Computed values

Calculations on CaSc2ZrO6 (R3, no. 146) (at 5 GPa) with HSE06+BSE yield a binding energy of the lowest zero-momentum exciton of 0.899 eV, an E_opt (first bright exciton) of 5.330 eV and a real part of the complex refractive index at 589 nm with excitonic effects of 2.141.
With HSE06+BSE, we obtain for Li2O (Pnma) (+2.4% biaxial strain in the (001) plane, other dimensions held) a binding energy of the lowest zero-momentum exciton of 0.910 eV, an E_opt (first bright exciton) of 6.194 eV and a real part of the complex refractive index at 589 nm with excitonic effects of 1.819. When unstrained Li2O (cubic, Fm-3m) is measured, the refractive index is 1.644 (at 589 nm, 298 K).
Calculations on Be2Br3I (P1, no. 1) with HSE06+BSE yield a binding energy of the lowest zero-momentum exciton of 1.474 eV and a real part of the complex refractive index at 589 nm with excitonic effects of 1.945.
With HSE06+BSE, we obtain for NaInGeF6 (P312, no. 149) a binding energy of the lowest zero-momentum exciton of 1.022 eV, an E_opt (first bright exciton) of 3.978 eV and a real part of the complex refractive index at 589 nm with excitonic effects of 1.757.
With HSE06+BSE, we obtain for CsRb2AsF6 (R3) a binding energy of the lowest zero-momentum exciton of 1.866 eV, an E_opt (first bright exciton) of 4.337 eV and a real part of the complex refractive index at 589 nm with excitonic effects of 1.638.
Calculations on KRb3Pt2H4 (P-4m2, no. 115) with HSE06+BSE yield a binding energy of the lowest zero-momentum exciton of 1.319 eV and an E_opt (first bright exciton) of 1.781 eV.
Calculations on Cs2KTlCl6 (Fm-3m) with HSE06+BSE yield a binding energy of the lowest zero-momentum exciton of 1.642 eV and an E_opt (first bright exciton) of 2.582 eV.
Calculations on Cs3HF2 (P-3m1, no. 164) with HSE06+BSE yield a binding energy of the lowest zero-momentum exciton of 1.253 eV, an E_opt (first bright exciton) of 3.374 eV and a real part of the complex refractive index at 589 nm with excitonic effects of 1.770.
Calculations on tantalum pentoxide (Ta2O5) (Cmmm, no. 65) (at 1.5 GPa) with HSE06+BSE yield a binding energy of the lowest zero-momentum exciton of 0.505 eV and a real part of the complex refractive index at 589 nm with excitonic effects of 2.369. Experiment gives Ta2O5 (phase not stated) at ambient pressure a refractive index of 2.28 (at 400 nm).
With HSE06+BSE, we obtain for LaAlF6 (Fm-3m) (remark: doubtful) a binding energy of the lowest zero-momentum exciton of 2.875 eV, an E_opt (first bright exciton) of 6.591 eV and a real part of the complex refractive index at 589 nm with excitonic effects of 1.418.
With G0W0+BSE, we obtain for Al2ZrO5 (Cmcm, no. 63) (+1% equibiaxial strain in (001)) a binding energy of the lowest zero-momentum exciton of 1.212 eV, an E_opt (first bright exciton) of 6.110 eV and a real part of the complex refractive index at 589 nm with excitonic effects of 1.898.
Calculations on Hf2ZrGeO8 (I-42m, no. 121) with HSE06+BSE yield a binding energy of the lowest zero-momentum exciton of 0.736 eV, an E_opt (first bright exciton) of 5.377 eV and a real part of the complex refractive index at 589 nm with excitonic effects of 2.184.